When Cu6Ag (I4/mmm) is calculated with r²SCAN, the energy of formation is 0.05 eV/atom.

When K6ICl5 (C2/m) is calculated with r2SCAN+rVV10, the energy of formation is -2.17 eV/atom.

We ran r2SCAN+U on Mo4O11 (Cc) and found that its energy of formation is -1.93 eV/atom. As measured, Mo4O11 (phase not stated) has a formation enthalpy of -2807 kJ/mol.

We ran r²SCAN on NiRh3Ga2 (P4/mmm) and found that its energy of formation is -0.49 eV/atom.

When HgPuO4 (P21/c) is calculated with r2SCAN+U, the energy of formation is -1.84 eV/atom.

When CaCu4Ag (F-43m) is calculated with r²SCAN, the energy of formation is -0.10 eV/atom.

We ran r²SCAN on Mg2Zn3Ga3 (Pmmm) and found that its energy of formation is -0.04 eV/atom.

We ran r²SCAN on Fe3Al2Ge (P63/mmc) and found that its energy of formation is -0.14 eV/atom.